amorphous indium zinc oxide with an atomic In:Zn ratio of 1:5, Zn atom (bonded to 4 O; 3.60 Å from the defect) at an O vacancy holding one H (charge -1; as H on metal; the missing O was bonded to 2 In and 1 Zn; nearest metals In at 1.7 Å, Zn at 1.8 Å, In at 2.6 Å, Zn at 2.8 Å and In at 3.0 Å) | r2SCAN (remark: such values missed their lab check; a learned potential made the glass; it may ionize in a larger cell; metals trap two of the electrons, and in HSE06 such forms are almost never as stable as charge +1) | ⁶⁷Zn quadrupole coupling constant (C_Q) 16.9 MHz | quadrupolar asymmetry parameter ηQ 0.84